First-principles data

formula  symmetry  system  method  remark  result
NbSi2  P6222  Ga on Si's site, rich limits set by the pure elements or spontaneous vacancies, ignoring other compounds  RPBE on r2SCAN geometries  not checked against measurements  dissolution energy of Ga from bulk Ga (Nb-rich) -0.34 eV; dissolution energy of Ga from bulk Ga (Si-rich) 0.45 eV
sapphire (aluminium oxide)  -  Ru incorporated on the Al sublattice (Ru_Al), charge +1, spin 1, about C1 symmetry, nucleus: O with 3 Al at 1.87 to 2.01 Å and 1 Ru at 1.93 Å, 1.93 Å from the atom with the most spin  DD-PBE0 on HSE06 geometries  -  isotropic ¹⁷O HFCC -3.50 MHz; ¹⁷O anisotropic HFCC A_aniso (A∥ = A_iso + 2A_aniso) -5.09 MHz; ¹⁷O NQCC -3.57 MHz; net spin within the atom's Voronoi cell 0.092 electrons